First-principles data

Task: estimate the DFT-PBEsol result for a (110) film of intermetallic Ba₂MgAu (~8 Å thick, indexed on the ordered crystal's axes, outermost Au replaced by Ni).
Answer: work function 2.4 eV

Q: What does BEEF-vdW give for the (0 0 1) facet of cubic manganese diantimonide (MnSb₂) in Pa3̄ (12.9 Å thin film)?
A: The calculated band gap is 0.0 eV.

Task: estimate the optB88-vdW result for cubic ordered V₃As₀.₅P₀.₅ in Pm3̄.
Answer: density of states within about 0.4 eV of the Fermi level 0.807 states/eV per atom

Task: estimate the HSEsol result for the (0 1 0) facet of monoclinic Sc₅GaN₆ (scandium gallium nitride) in C2/m (9.4 Å thin film).
Answer: electron affinity 2.1 eV

Task: estimate the HISS result for tetragonal intermetallic Ti₄TaRu₅ in P4/mmm (remark: doubtful).
Answer: density of states within about 0.2 eV of the Fermi level 0.201 states/eV per atom

Q: What does r²SCAN+rVV10 give for tungsten replacing germanium in hexagonal Bi₂Ge₃O₉ in P6₃/m (1 in every 6 substituted)?
A: The calculated widest gap near the Fermi level is 2.194 eV and the calculated gap between filled and empty levels is 2.194 eV.

Task: estimate the hybrid DFT (HSE06) result for orthorhombic intermetallic NbW in Cmmm.
Answer: calculated band gap 0.0 eV

Task: estimate the DFT (LDA) result for cobalt replacing palladium in tetragonal Ba₄PdP₂ (barium palladium phosphide) in I4̄2d (1 in every 4 substituted).
Answer: largest spin moment on one atom 1.374 μB